Computed values

[TASK] cubic Cu3SbSe4 (space group P-43m), Sn substitutional on Sb (Sn_Sb), 1 in 4: N(E) within ~0.4 eV of EF = 0.409 states/eV per atom